When Y-doped polar orthorhombic Hf₀.₅Zr₀.₅O₂ (Pca2₁) with Y on 12.5% of cation sites and charge-compensating vacancies on 3.12% of O sites ((111) film with ε_xx = ε_yy = +2% in the film plane, one quasirandom Hf₁₄Zr₁₄Y₄O₆₂ supercell, monodomain, index 1 for the long axis, index 3 for the polarization direction relative to fluorite) is calculated with PBEsol (remark: not checked against measurements; the polar phase is strongly distorted), the C11 is 278 GPa, the C22 is 356 GPa, the C33 is 360 GPa, the C23 is 118 GPa, the C13 is 87 GPa and the C12 is 109 GPa.
We ran PBEsol on r2SCAN+rVV10 geometries on Al substituting for Hf at the 180° domain wall on (010) in ferroelectric orthorhombic (Pca2_1) HfO₂ (with the tetragonal pattern reversed and the polar layers in register, which is locally Pbca, at +1% biaxial strain across the polar axis, charge -1, defect at (0, 0, 0) of the non-polar parent's cell, one defect per 53 Å² of wall, wall moving with oxygen crossing the cation plane) (remark: not checked against measurements; uncorrected for its images' field, which can attract the wall) and found that its easier-direction activation barrier for a domain-wall step across the defect is 0.658 eV, its harder-direction activation barrier for a domain-wall step across the defect is 0.892 eV, its overall activation energy for the domain wall to cross the defect, easier direction is 1.108 eV and its maximum cumulative energy rise as the domain wall passes the defect, harder direction is 1.109 eV.
We ran scalar-relativistic Hartree-Fock on an isolated pair of neutral Ge and Rb atoms (lowest electronic state found, head-on collision, by centre-of-mass energy) (remark: not checked against measurements) and found that its internuclear separation at closest approach for E = 1 eV is 2.408 Å, its internuclear separation at closest approach for E = 3 eV is 2.188 Å, its internuclear separation at closest approach for E = 10 eV is 1.773 Å, its internuclear separation at closest approach for E = 30 eV is 1.435 Å, its internuclear separation at closest approach for E = 100 eV is 1.103 Å and its internuclear separation at closest approach for E = 300 eV is 0.836 Å.
When the gas-phase dissociative electron attachment e⁻ + MoF5(NHMe) → MoF4(NHMe) + F⁻ is calculated with ωB97M-V//ωB97X-D3(BJ) (remark: not checked against measurements), the minimum energy thermochemically required for the reaction at 0 K is -0.23 eV.
When W on Zr's site in HfZrO4 [P21] (an ordered alloy) is calculated with HSE06, the shortest W–O bond length, q = -1 is 2.06 Å, the W dopant offset from the lattice site at q = -1 is 0.32 Å, the shortest W–O bond length, q = -3 is 2.03 Å, the W dopant offset from the lattice site at q = -3 is 0.74 Å, the shortest W–O bond length, q = -4 is 2.04 Å and the W dopant offset from the lattice site at q = -4 is 0.84 Å.
We ran DD-PBE0 on HSE06 geometries on P on Si's site in HfSiO4 [I41/amd] (charge -2, spin 1/2, about C1 symmetry, nucleus: O with 1 P at 1.68 Å and 2 Hf at 2.09 to 2.19 Å, 1.68 Å from the atom with the most spin) (remark: this charge is never the stable one) and found that its ¹⁷O Fermi contact term is -60.1 MHz, its oxygen-17 anisotropic hyperfine constant b, defined by A∥ = a + 2b is -17.8 MHz, its C_Q(¹⁷O) is -3.11 MHz and its spin-up minus spin-down electron count in the atom's Voronoi cell is 0.113 electrons.
When the initial uptake of bis(cyclopentadienyl)ruthenium with no inhibitor on bare C54-TiSi2(001) versus amorphous SiO2 with 4.1 OH per nm² (precursor at 10 Pa) is calculated with transition-state theory on optB88-vdW//r2SCAN+rVV10 (no better than guessing on published processes) (remark: r2SCAN+rVV10 missed its lab check on sticking probabilities; first steps on ideal surfaces, not a film's selectivity; one patch of a glass that a learned potential made; the slab has a lower form; this approach missed its lab check on selectivity; uptake on TiSi2(001) may be too high), the log₁₀ of the uptake-rate ratio of TiSi₂(001) to SiO₂ at 150 °C is 14.4, the log₁₀ of the uptake-rate ratio of TiSi₂(001) to SiO₂ at 250 °C is 11.6 and the log₁₀ of the uptake-rate ratio of TiSi₂(001) to SiO₂ at 350 °C is 9.7.
We ran ωB97M-V/SMD//B3LYP-D4 with no outer waters on the aqueous-phase reaction [Ca(H₂O)₉]²⁺ + NH₃ → [Ca(NH₃)(H₂O)₇]²⁺ + 2 H₂O (remark: this method missed its lab check; the method's mean absolute error on like measurements is 8.1 log units) and found that its common logarithm of the equilibrium binding constant at 25 °C is 4.1 and its standard Gibbs free energy of reaction at 25 °C is -23.3 kJ mol⁻¹.
When As1 Ga1 [F4̄3m, No. 216] ((111) biaxial tension, equal in-plane strains, zero out-of-plane normal stress) is calculated with r2SCAN, the d(Ga–As) of the most stretched bond at biaxial strain ε = 0% is 2.455 Å, the d(Ga–As) of the most stretched bond at biaxial strain ε = 0.8% is 2.469 Å, the d(Ga–As) of the most stretched bond at biaxial strain ε = 2% is 2.489 Å, the d(Ga–As) of the most stretched bond at biaxial strain ε = 4% is 2.526 Å, the d(Ga–As) of the most stretched bond at biaxial strain ε = 6% is 2.563 Å and the d(Ga–As) of the most stretched bond at biaxial strain ε = 8% is 2.601 Å.
We ran RPBE ΔSCF on r2SCAN+rVV10 geometries on a C atom (bonded to 3 H and C; one of 2 alike) of intact adsorbed iPrOH on bare Rh(111) surface (areal coverage of 1.01 per square nanometer) (remark: not checked against measurements) and found that its core-level C 1s binding-energy shift (relative to C bonded to 3 H and C in gaseous iPrOH, after adding the adsorbate-free surface's work function) is -1.00 eV.
When an N atom (bonded to H, C and Si, and to Hf of the surface; one of 2 alike) of intact adsorbed SiH2(NHtBu)2 on hydroxylated monoclinic HfO₂(1̄11) surface (2.3 terminal OH/nm², 2.3 bridging OH/nm²) (areal coverage of 0.76 per square nanometer) is calculated with HSE06 ΔSCF on r2SCAN+rVV10 geometries (remark: its lab check passed, but had no case like this), the E_B(N 1s) (adsorbate-free surface E_vac = 0, calibrated to one experimental line) is 402.76 eV.
We ran RPBE at r2SCAN's lattice on C on Si's site next to C on Si's site in α-quartz SiO2 [P3221] (charge +1, C1 symmetry, local vibrational mode: the 3rd highest of 5) (remark: its lab check passed, but had no case like this) and found that its harmonic wavenumber is 1446 cm⁻¹.
When I in place of one Mo atom 2.3 Å below the Mo/Si-terminated tetragonal MoSi2(110) surface (I relaxes off the site) is calculated with r2SCAN+rVV10 on rescaled rev-vdW-DF2 geometries (remark: the same calculation in rev-vdW-DF2 missed its lab check on pure metals; a host atom moved far off its site; metastable, as a structure with a displaced host atom lies over 1 eV lower), the incorporation energy of I in place of Mo (I supplied by gaseous HI minus ½ H₂, displaced atom going to crystalline Mo) is 6.50 eV and the segregation energy relative to the equivalent site 4.6 Å below the surface (negative if this site is favored) is -2.36 eV.
When O-vacancy defect in an a-In-Zn-O film composition of In:Zn = 5:1 (atomic) (site-averaged) is calculated with r2SCAN (remark: a learned potential made the glass; probably too shallow; leaves out levels buried in the valence band, so may be too shallow; some of its traps are shallow in r2SCAN, and may ionise in a larger cell), the filled Kohn-Sham defect level relative to the conduction band minimum, charge 0 is -0.25 eV.
When the reaction Ru(EtCp)(dmpd)* → Ru(dmpd)* + (EtCp)* on Ru(0001) precovered with 0.6 dmpd per nm² (1.59 nm² cell, dmpd: 2,4-dimethylpentadienyl) is calculated with rev-vdW-DF2 (remark: DFT didn't follow the whole path; the saddle is mainly another motion than the bond's breaking), the length of the breaking Ru-C bond in the transition state is 2.15 Å, the rigid-slab imaginary frequency at the first-order saddle point, given as a positive number is 67 cm⁻¹, the total net Bader charge of the adsorbed species in the TS geometry is -0.24 e and the ZPE difference between transition state and initial state is -0.13 eV.
We ran ωB97M-V//ωB97X-D3(BJ) on the gas-phase dissociation AgCl(CNMe)⁻ → AgCl⁻ + CNMe (CNMe: methyl isocyanide) (remark: not checked against measurements) and found that its dissociation energy at 0 K is 0.69 eV.
We ran r2SCAN on a free-standing 0.46 nm thick (111) film of Mo [Im3̄m, No. 229] (number of atomic layers N = 5) (remark: this method missed its lab check on elements' work functions) and found that its WF is 3.87 eV.
We ran HSE06 + Boltzmann transport with a constant mean free path on LiPdGa2 [Fm-3m] (r2SCAN structure) (remark: not checked against measurements) and found that its three-axis average of the transverse orbital MR at a field-mean free path product of 100 T nm is 0.58 %, its three-axis average of the transverse orbital MR at a field-mean free path product of 1000 T nm is 18 %, its longitudinal orbital magnetoresistance Δρ/ρ at Bℓ = 100 T nm, averaged over three axes is 0.51 % and its longitudinal orbital magnetoresistance Δρ/ρ at Bℓ = 1000 T nm, averaged over three axes is 17 %.
We ran LDA on wurtzite Al₀.₇₅Sc₀.₂₅N doped with 16.7% Ga on the cation sites ((0001) film, in-plane biaxial strain +2%, a single quasi-random Al₂₈Sc₁₂Ga₈N₄₈ configuration) (remark: not checked against measurements) and found that its a-axis lattice parameter is 3.271 Å and its c-axis lattice constant is 4.886 Å.
We ran transition-state theory on rev-vdW-DF2//r2SCAN+rVV10 on MoCl5 adsorbed on a full inhibitor layer of butylphosphonic acid (bound by BuPO3H2 + OH* → PC4H10O3* + H2O; 4.7 per nm²), less one molecule per cell, on amorphous Ta₂O₅ film surface with an areal OH density of 4.7/nm² (1.27 nm² surface unit cell, gas-phase pressure of 10 Pa) (remark: not checked against measurements; one patch of a glass that a learned potential made; the reference layer relaxed to a lower form; the slab has a lower form; with estimated vibrations) and found that its log10 of the fractional coverage of physisorbed or chemisorbed intact molecules in equilibrium with the gas at 400 °C, not counting reactions is -7.0.
When Co-doped polar orthorhombic HfO₂ (Pca2₁) with Co on 3.12% of cation sites and charge-compensating vacancies on 1.56% of O sites (fully relaxed at zero stress, one Hf₃₁CoO₆₃ special quasirandom structure, uniform switching path that exchanges the polar and spacer layers) is calculated with r2SCAN+rVV10 (remark: not checked against measurements; another path to the same state is lower), the transition-state energy for polarization switching, relative to the initial polar state is 102.8 meV per formula unit.
When an O atom (bonded to 2 In and 1 Ga; 2.74 Å from the defect) at an O vacancy (charge 0; the missing O was bonded to 3 In and 1 Ga; nearest metals In at 1.9 Å, In at 2.2 Å, In at 2.5 Å, Ga at 3.1 Å and Ga at 3.5 Å) in amorphous indium-gallium oxide (3:1 In:Ga) is calculated with LAK on r2SCAN geometries (remark: such values missed their lab check; a learned potential made the glass; it may ionize in a larger cell; includes a lasting rearrangement of the glass), the ¹⁷O quadrupole coupling C_Q (eQV_zz/h) is 5.15 MHz.
When wurtzite Al₀.₆₇Sc₀.₃₃N doped with 16.7% Ga on the cation sites ((0001) growth plane, -3% biaxial strain, one quasi-random Al₂₄Sc₁₆Ga₈N₄₈ simulation cell, free of domain walls) is calculated with r2SCAN (remark: the same calculation in r2SCAN+rVV10 missed its lab check), the substrate-clamped piezoelectric constant d33,f in the out-of-plane direction is 4.10 pm/V.
When a Zn atom (neighbours O at 1.87, 2.03 and 2.24 Å; H at 1.60 Å; nearest metal Ga at 2.69 Å; 1.6 Å from the defect) at interstitial H (charge -1; as H on metal; nearest metals Zn at 1.6 Å, Zn at 1.7 Å, Zn at 2.9 Å, Ga at 3.2 Å and In at 3.5 Å) in a-InGaZnO (In:Ga:Zn = 1:1:4) is calculated with r2SCAN ΔSCF (remark: not checked against measurements; a learned potential made the glass; usually not the lowest form at this charge; includes a lasting rearrangement of the glass; without the cell's charged background, about 0.2 eV higher per unit of positive charge), the Zn 2p core-level shift (CLS) from the mean Zn binding energy in the pristine film is 0.38 eV.